Q: What does r²SCAN-D4//ωB97X-D3(BJ) give for the product complex of the gas-phase ligand exchange Rh(C2H4)2(acac) + Si2H6 → RhH(C2H4)2 + CH3C(O)CHC(CH3)OSiH2SiH3 (singlet; acac: acetylacetonate) (remark: not checked against measurements)?
A: The enthalpy at 298 K relative to the separated reactants is -86.8 kJ/mol.

Q: What does r²SCAN-D4//ωB97X-D3(BJ) give for an intermediate of the gas-phase protolysis Mo(CH2CHCH2)4 + HCl → Mo(CH2CHCH2)3Cl + CH3CHCH2 (singlet, whose only reacting bonds are the old Mo-C and the new H-C) (remark: not checked against measurements)?
A: The enthalpy at 298 K relative to the separated reactants is 53.0 kJ/mol.

Q: What does PW6B95-D3(BJ)//ωB97X-D3(BJ) give for an intermediate of the gas-phase protolysis Rh(hfac)(CO)2 + (CH3)2NNH2 → Rh(CH3N(CH3)NH)(CO)2 + Hhfac (singlet, whose only reacting bonds are the old H-N and the new Rh-N; Hhfac: hexafluoroacetylacetone (enol), hfac: hexafluoroacetylacetonate) (remark: not checked against measurements)?
A: The enthalpy at 298 K relative to the separated reactants is 6.7 kJ/mol.

Task: estimate the r²SCAN-D4//ωB97X-D3(BJ) result for the post-reactive complex for WF₆ + In(CH₃)₃ → W(CH₃)F₅ + In(CH₃)₂F (ligand exchange, gas phase) (multiplicity = 1) (remark: not checked against measurements).
Answer: enthalpy at 298 K relative to the separated reactants -82.1 kJ/mol